Calculated properties

K2CoPdF6 [P4/mmm] | r²SCAN+U fit to orders, Monte Carlo | Néel temperature T_N from a fit to the energies of magnetic orderings: 611 K
cubic MnO (manganese oxide) [F-43m], transition: Néel | r²SCAN+U fit to orders, Monte Carlo | Néel temperature T_N from a fit to the energies of magnetic orderings: 130 K; vs expt.: MnO (Fm-3m): Néel temperature 120 K (approximate value)
tetragonal LiMoF4 (lithium molybdenum fluoride) [I41md], transition: Néel | r²SCAN+U fit to orders, Monte Carlo | Néel temperature T_N from a fit to the energies of magnetic orderings: 2 K
rhombohedral LaFeO3 | r²SCAN+U fit to orders, Monte Carlo | Néel temperature T_N from a fit to the energies of magnetic orderings: 647 K; vs expt.: LaFeO3 (orthorhombic perovskite, Pnma): Néel temperature 740 K